Simulation summary

## SnTiZr2O8 [C222]
rigid-ion Morse (force field) results
vt (polycrystal): 3.813 km s⁻¹
Debye temperature derived from elastic moduli: 537.0 K

## Y8ON5 [Cmmm]
MACE-MPA-0 (machine-learned potential) results
vt (polycrystal): 3.891 km s⁻¹
Debye temperature derived from elastic moduli: 498.5 K

## Au3Ba6Sb2As [Immm]
PET-OMat-S (machine-learned potential) results
vt (polycrystal): 1.466 km s⁻¹
Debye temperature derived from elastic moduli: 149.1 K

## Ba4Ca4ZnCd3 [Cm]
PET-OMAD-S (machine-learned potential) results
vt (polycrystal): 1.479 km s⁻¹
Debye temperature derived from elastic moduli: 144.2 K

## Ag2Cr2SbS6 [C2/m]
GGA-PBEsol results
vt (polycrystal): 1.820 km s⁻¹
Debye temperature derived from elastic moduli: 218.7 K

## Sr2BaSi3O9 [R3m]
rigid-ion Morse (force field) results
vt (polycrystal): 3.560 km s⁻¹
Debye temperature derived from elastic moduli: 521.8 K

## Mn10FeNiCo8 [I4/mmm]
PET-OMat-S (machine-learned potential) results
vt (polycrystal): 3.326 km s⁻¹
Debye temperature derived from elastic moduli: 485.8 K

## AgNi2Co2Nb [Imm2]
PET-OMat-S (machine-learned potential) results
vt (polycrystal): 3.007 km s⁻¹
Debye temperature derived from elastic moduli: 427.4 K

## Nb8B3C [C2/m]
MACE-MPA-0 (machine-learned potential) results
vt (polycrystal): 2.492 km s⁻¹
Debye temperature derived from elastic moduli: 344.9 K

## PbSn4In3Co4 [Amm2]
SevenNet-l3i5 (machine-learned potential) results
vt (polycrystal): 1.589 km s⁻¹
Debye temperature derived from elastic moduli: 199.9 K

## PtTi2SiGe [Pmc21]
r²SCAN results
vt (polycrystal): 3.250 km s⁻¹
Debye temperature derived from elastic moduli: 434.8 K

## Cd2Li2KCsO4 [Cm]
GGA-PBEsol results
vt (polycrystal): 1.811 km s⁻¹
Debye temperature derived from elastic moduli: 239.8 K